DFT results

| crystal | space group | system | theory | remark | result | observed |
|---|---|---|---|---|---|---|
| Ir2PbGe | No. 187 | - | r2SCAN | - | computed band-gap energy 0.00 eV | - |
| FeCr2S4 (iron chromium sulfide) | No. 12 | -2.4% equibiaxial strain in (001) | PBEsol | - | lowest optical phonon frequency at Γ (imaginary shown as negative) 173.3 cm^-1 | - |
| Mg2La2Au2Si3Ge | C2 | - | r2SCAN | - | volumetric mass density 7.190 g cm⁻³; average nearest-neighbour interatomic distance 2.650 Å; lattice constant a 6.088 Å; lattice parameter b 10.92 Å; unit cell dimension c 6.094 Å; ∠(a, c) of the conventional cell 90.52 ° | - |
| VRu2Zn | No. 123 | - | HSE03 | without LO-TO splitting | top zone-centre optical mode 296 cm^-1 | - |
| Sc3N | No. 167 | - | HSE06 | doubtful: it includes the strain energy of another functional's geometry | ΔEf -0.91 eV atom⁻¹ | - |
| MgCd2ZnS4 | No. 111 | - | LDA | - | electron effective mass 0.15 m₀ | - |
| TiTa2VC3 | No. 160 | - | PBEsol | doubtful: the cell is unstable against strain in DFT | elastic stiffness coefficient c11 441.8 GPa; elastic stiffness coefficient c12 156.1 GPa; elastic stiffness coefficient c13 151.7 GPa; elastic stiffness coefficient c33 389.7 GPa; elastic stiffness coefficient c44 -100.8 GPa | - |
| rock-salt zinc oxide | - | uniaxially strained by -1.5% along [111] | PBEsol+D4 | - | εs 24.3 | unstrained ZnO (wurtzite, P63mc): static permittivity 9 |
| FrK3F4 | No. 65 | - | PBEsol | - | cell volume per atom 21.2 Å^3/atom | - |
| MgAg2SnSe4 | No. 121 | -0.5% equibiaxial strain in (100) | r2SCAN | - | energy relative to the unstrained structure 0.156 meV atom⁻¹; mean biaxial stress (tension positive) -0.188 GPa | - |
| Ga4NAs2Sb | No. 121 | - | WC | - | computed smallest valence-to-conduction band gap at the same k-point 0.187 eV | - |
| SrZnCdF6 | No. 149 | - | HSE06 | - | computed band-gap energy 6.50 eV | - |
| RuAl2 | No. 139 | uniaxially strained by -0.75% along [110] | HSEsol | - | energy relative to the unstrained structure 0.943 meV atom⁻¹; uniaxial stress (tension positive) -2.616 GPa | - |
| MgTi2O5 (magnesium dititanate) | No. 63 | - | B3LYP | - | computed smallest valence-to-conduction band gap at the same k-point 4.822 eV | band gap 3.4 eV (pseudobrookite) |
| Rh2CuSi | P4/mmm | - | rSCAN | doubtful: it includes the strain energy of another functional's geometry | ΔEf -0.49 eV atom⁻¹ | - |
| BaAgGe3 | No. 107 | - | HSE12 | - | cell volume per atom 22.9 Å^3/atom | - |